Calculated properties

SevenNet-0+D3(BJ) (machine-learned potential) run on ordered CdSe0.75Te0.25 (P3m1) finished: volume = 30.1 Å³/atom
DFT-PBE run on ordered Hf0.5Ti0.5N (Pmmn) finished: volume = 10.7 Å³/atom